{"formula": "substitutional Na on the W site in freestanding 2H-WSe2 monolayer", "xc": "HSE06 hybrid DFT", "remark": "not checked against measurements", "neutral-defect formation energy versus bcc Na and bcc W [eV]": 4.58}
{"formula": "Re-on-Mo substitutional defect in suspended monolayer 2H-MoS2 subjected to 4% equibiaxial tension", "xc": "r²SCAN+rVV10", "remark": "depends on the cell's size; a lower bound, as the guest's own compounds aren't counted; not checked against measurements", "uncharged-defect formation energy (Mo-rich, μ_Re from bulk hcp Re) [eV]": 1.65, "uncharged-defect formation energy (S-rich, μ_Re from bulk hcp Re) [eV]": -0.98}
{"formula": "substitutional F on the Te site in freestanding 2H-MoTe2 monolayer", "xc": "HSE06 hybrid DFT", "remark": "a lower bound, as the guest's own compounds aren't counted; not checked against measurements", "formation energy at q = 0 under molybdenum-rich conditions with F2 gas as the fluorine source [eV]": -1.40, "formation energy at q = 0 under tellurium-rich conditions with F2 gas as the fluorine source [eV]": -0.90}
{"formula": "Ti interstitial within a freestanding 1T-HfS2 monolayer", "xc": "r²SCAN+rVV10", "remark": "depends on the cell's size; a carrier spreads over the cell; the same atoms are lower as another defect; not checked against measurements", "formation energy of the neutral defect relative to hcp Ti [eV]": 1.75}